intermetallic LaPd2Au3 (Imm2); DFT-r2SCAN; compression modulus: 129 GPa
intermetallic Ba8Rh2Pt (C2/m); r2SCAN+rVV10; compression modulus: 13 GPa
intermetallic Ca2PtCu (P21/m); DFT-r2SCAN; compression modulus: 54 GPa
BaNb3O7N (Cm); DFT-r2SCAN; compression modulus: 120 GPa
intermetallic La2Mg4RuCu (Amm2); DFT-r2SCAN; compression modulus: 49 GPa
Cs2Tb6N2Te7 (C2/m); r2SCAN+rVV10; compression modulus: 37 GPa
intermetallic MgCrAu6 (P4/mmm); DFT-r2SCAN; compression modulus: 132 GPa
intermetallic TaNb2Ru3 (Pmma); DFT-r2SCAN; compression modulus: 251 GPa
Sr4Hf3TiO12 (P-1); DFT-r2SCAN; compression modulus: 170 GPa
MnTi2Se2S2 (C2/m); DFT-r2SCAN; compression modulus: 64 GPa
La2RuIr3Si4 (lanthanum ruthenium iridium silicide) (P-4m2); DFT-r2SCAN; compression modulus: 150 GPa
EuNi6S8 (europium nickel sulfide) (R-3); DFT-r2SCAN; compression modulus: 64 GPa
Ba3Y2H2O5 (Imm2); DFT-r2SCAN; compression modulus: 67 GPa
intermetallic Hf3Cu2Al7 (R-3m); DFT-r2SCAN; compression modulus: 130 GPa
C20H30Cl2O2P2Pt (P-1); r2SCAN+rVV10; compression modulus: 11 GPa
TaNiIrGa (I-4m2); DFT-r2SCAN; compression modulus: 235 GPa